Calculations on In2GaAlP4 [R3m] (+1.6% biaxial strain in the (0001) plane, other dimensions held) with DFT-LDA yield a theoretical Eg^dir of 0.663 eV.

Calculations on Al2Mg3SiO8 [Cm, monoclinic] (under biaxial strain of +1% in the (010) plane) with hybrid DFT (HSE06) yield a theoretical Eg of 5.27 eV.

Calculations on Al5Mo [R-3c, rhombohedral] with r2SCAN+rVV10 yield a D(E) averaged from about 0.4 eV below to about 0.4 eV above EF of 0.257 states/eV per atom and a relative energy E_rel (reference: P321 structure) of 3.06 meV atom⁻¹.

With DFT (PBEsol), we obtain for hexagonal Li3Sb [P63/mmc] an εs of 12.3.

Calculations on Ca4N2BrI [R-3m] with DFT (PBEsol) (remark: without LO-TO splitting) yield a top zone-centre optical mode of 476 1/cm.

With DFT (PBEsol), we obtain for Ga6AgBa [P4/mmm, tetragonal] a c44 of 34.58 GPa, a Poisson's ratio (Voigt–Reuss–Hill average) of 0.307, a longitudinal wave speed cL in a polycrystal of 3.818 km/s, a shear sound speed (polycrystalline) of 2.015 km/s and a Debye temperature from elastic constants of 245.0 K.

With DFT (r2SCAN), we obtain for FeAu7 [I4/mmm] a D(E) averaged from about 0.4 eV below to about 0.4 eV above EF of 0.540 states/eV per atom and a maximum spin magnetic moment on a single atom of 3.310 Bohr magnetons.

Calculations on NiIr7 [Fm-3m, cubic] with PBEsol+DMFT yield a largest long-lived d-shell local moment in the paramagnetic state of 0.321 Bohr magnetons, a largest unscreened (instantaneous) d-shell local moment of 1.036 Bohr magnetons and a quasiparticle mass renormalisation of 1.191.

With DFT-LDA, we obtain for NiCaSi2 [P6_3/mmc, hexagonal] (+1% [0001] uniaxial strain) a D(E) averaged from about 0.2 eV below to about 0.2 eV above EF of 0.315 states/eV per atom.

With DFT (PBEsol), we obtain for Zn2IrY3 [P4/mmm, tetragonal] a D(E) averaged from about 0.2 eV below to about 0.2 eV above EF of 0.711 states/eV per atom.

With PET-OMAD-S+D3(BJ) (machine-learned potential), we obtain for Ca3Sr3As4Sb2 [P-62m, hexagonal] a lowest zone-center optical phonon frequency (negative if imaginary) of 72.94 1/cm.

With rev-vdW-DF2, we obtain for montroydite (mercury(II) oxide) (uniaxial ε_[010] = -2.4%, ε⊥ = 0) an optical transition energy (median) of 4.859 eV and a uniaxial tensile stress (negative in compression) of -1.440 GPa.

With MS-B86bl, we obtain for CoFe2Ge [F-43m, cubic] (under biaxial strain of +1% in the (110) plane) a D(E) averaged from about 0.2 eV below to about 0.2 eV above EF of 0.435 states/eV per atom, a Fermi velocity averaged over the Fermi surface of 3.997 10⁵ m/s, a spin polarisation near the Fermi level of 34.62 % and a maximum spin magnetic moment on a single atom of 2.708 Bohr magnetons.

Calculations on AgEu [Pnma, orthorhombic] with hybrid DFT (HSE06) yield a total magnetic moment per atom of 3.65 μB/atom.

With r2SCAN+rVV10, we obtain for MoW2Se2Te4 [P3m1, trigonal] a theoretical Eg^dir of 0.405 eV.

With DFT (r2SCAN), we obtain for Cr2NbWN4 [P3m1] (+1.6% biaxial strain in the (0001) plane) a theoretical Eg of 0.00 eV.

Calculations on ordered Hf0.5Zr0.5N [P-6m2, hexagonal] with DFT (PBEsol) yield a mean atomic volume of 11.6 Å^3/atom.

With DFT (PBEsol), we obtain for Ti3TaC2Si2 [Pmm2, orthorhombic] (remark: doubtful: the average over energy may be far from the value at the Fermi level itself, and can even change the other way) a D(E) averaged from about 0.2 eV below to about 0.2 eV above EF of 0.553 states/eV per atom.

Calculations on HgRuBa2N [P4/mmm, tetragonal] with HISS yield a theoretical Eg of 0.00 eV.

With DFT (PBEsol), we obtain for BaCaZn2 [R3m] a formation energy from the elements of -0.16 eV atom⁻¹.

With PET-OMat-S (machine-learned potential), we obtain for NiAg2W3 [P4/mmm, tetragonal] (cell parameters taken from W3Ir2Ni) a c44 of 167.1 GPa, a Poisson's ratio (Voigt–Reuss–Hill average) of 0.340, a longitudinal wave speed cL in a polycrystal of 5.051 km/s, a shear sound speed (polycrystalline) of 2.486 km/s and a Debye temperature from elastic constants of 340.0 K.

With DFT-LDA, we obtain for CoAg [R-3m] a total magnetic moment per atom of 0.80 μB/atom.

With DFT (PBEsol), we obtain for In3AgSb3 [I4mm, tetragonal] (under an applied pressure of 3 GPa) a mean atomic volume of 23.4 Å^3/atom.

Calculations on B2PSb [I-42d] with DFT (PBEsol) yield a K0 of 135 GPa.

Calculations on Bi5SiS5 [C2/m] with TM yield a D(E) averaged from about 0.4 eV below to about 0.4 eV above EF of 0.362 states/eV per atom.

Calculations on ordered Nb3Al0.5Ga0.5 [Pm-3, cubic] with DFT-LDA (remark: doubtful: it includes the strain energy of another functional's geometry) yield a formation energy from the elements of -0.18 eV atom⁻¹.

With BLYP, we obtain for V2NbTaO6 [R3, rhombohedral] (NM calculation) a D(E) averaged from about 0.2 eV below to about 0.2 eV above EF of 0.910 states/eV per atom.

Calculations on Rh2O3(II)-type iron(III) oxide (+1% [100] uniaxial strain) with DFT (r2SCAN) yield a maximum first-shell Fe–neighbour separation r_max of 2.185 Å and an average lateral strain of -0.310 %.

Calculations on Au2Ni7 [P-31m, trigonal] with MACE-MPA-0 (machine-learned potential) yield a mean atomic volume of 12.7 Å^3/atom.

Calculations on Ga2PdCo2IrMn2 [P-4m2, tetragonal] (under an applied pressure of 8 GPa) with DFT (PBEsol) yield a D(E) averaged from about 0.2 eV below to about 0.2 eV above EF of 0.408 states/eV per atom, a spin polarisation near the Fermi level of 50.16 % and a maximum spin magnetic moment on a single atom of 3.075 Bohr magnetons.

With HSE06+D3, we obtain for Mo2WS2Se4 [Cm, monoclinic] (under biaxial strain of -2.4% in the (001) plane) a mean atomic volume of 18.8 Å^3/atom.

With DFT (r2SCAN), we obtain for Ga2Mn2Y2B [C2/m, monoclinic] a density ρ of 6.239 g/cc, a mean NN distance of 2.287 Å, a lattice constant a of 10.43 Å, a cell length b of 3.752 Å, a unit-cell edge length c of 7.099 Å and a conventional unit cell angle β of 123.0 degrees.